Within RPBE//rev-vdW-DF2, the reaction CNC(CH2)NC* → CH2CNC* + CN* on Ru(0001) precovered with 7.9 CH per nm² (1.02 nm² cell) (remark: the layer has a lower arrangement that the search missed; counts from the reactant's rearranged layer) is found to have a ΔE_TS relative to the clean surface (gas-phase reference for both) of 1.00 eV. Within r2SCAN+rVV10//rev-vdW-DF2, MoOCl4* → MoOCl3* + Cl* on Mo(110) already carrying 5.3 × 10¹⁴ O adatoms/cm² (A = 1.12 nm²) (remark: the same calculation in rev-vdW-DF2 missed its lab check on clean surfaces' barriers; the layer rearranges into a higher form than its reference, and a lower one may exist; the clean surface's value is doubtful) is found to have a ΔE_TS relative to the clean surface (gas-phase reference for both) of 1.15 eV. Within rev-vdW-DF2, the reaction RhCp(CO)2* + O* → RhCp(CO)* + CO2* on Rh(111) precovered with 5.1 O per nm² (1.57 nm² cell) (remark: this method missed its lab check on clean surfaces' barriers; the barrier may be too high, as the path starts above the reactants' lowest state; the clean surface's cell may differ in width) is found to have a ΔE_TS relative to the clean surface (gas-phase reference for both) of 1.06 eV.